Computed values

According to r2SCAN on HSE06 geometries, the (Si_Hf + Mg_Hf) complex in o-hafnium oxide (Pca2_1) (charge -1, spin 1/2, about C1 symmetry, nucleus: O with 1 Si at 1.75 Å and 1 Hf at 2.44 Å, with the most spin) (remark: this charge is never the stable one; the electron may be partly the host's own) has a quadrupole coupling eQVzz/h of ¹⁷O of -10.3 MHz and a net spin on the atom (in its Voronoi cell) of 0.692 electrons.

At the r2SCAN on HSE06 geometries level, the (Si_Zr + Ca_Zr) complex in monoclinic zirconia (charge -1, spin 1/2, about C1 symmetry, nucleus: O with 3 Zr at 2.03 to 2.14 Å, 2.73 Å from the atom with the most spin) (remark: this charge is never the stable one) shows a quadrupole coupling eQVzz/h of ¹⁷O of -0.38 MHz and a net spin on the atom (in its Voronoi cell) of 0.035 electrons.

According to r2SCAN on HSE06 geometries, Y on Al's site next to interstitial O in alpha-Al2O3 (R-3c) (charge +2, spin 1, about C1 symmetry, nucleus: O with 1 O at 1.38 Å and 3 Al at 1.88 to 2.04 Å, 5.26 Å from the atom with the most spin) has a quadrupole coupling eQVzz/h of ¹⁷O of -16.2 MHz and a net spin on the atom (in its Voronoi cell) of 0.062 electrons.

According to DFT-HSE06, N on O's site next to W on Hf's site in HfZrO4 (Pc) (polar orthorhombic phase, Hf and Zr in alternate (001) planes, charge 0, spin 1/2, on the O site with 2 Hf and 1 Zr at a mean 2.11 Å, about C1 symmetry, nucleus: O with 1 W at 2.01 Å, 1 Hf at 2.05 Å and 1 Zr at 2.19 Å, 2.01 Å from the atom with the most spin) (remark: the sign means little, as η is near 1) has a quadrupole coupling eQVzz/h of ¹⁷O of -2.50 MHz and a field-gradient asymmetry η of 0.92.

At the r2SCAN on HSE06 geometries level, a substitutional vanadium impurity at the Hf site in zircon-type hafnium silicate (charge -1, spin 1, about Cs symmetry, nucleus: O with 1 Si at 1.59 Å and 1 Hf at 2.00 Å, 2.7 Å from the atom with the most spin) shows a quadrupole coupling eQVzz/h of ¹⁷O of -3.33 MHz and a net spin on the atom (in its Voronoi cell) of 0.023 electrons.

At the PBEsol on HSE06 geometries level, Ta_Ti in rutile (titanium dioxide) (charge 0, spin 1/2, about C2v symmetry, nucleus: O with 3 Ti at 1.86 to 2.03 Å, 2.03 Å from the atom with the most spin, mean of 2 alike, the lower in isotropic coupling's size of 2 such) (remark: the defect's images may have set the spin's place; the sign means little, as η is near 1) shows a quadrupole coupling eQVzz/h of ¹⁷O of 0.88 MHz.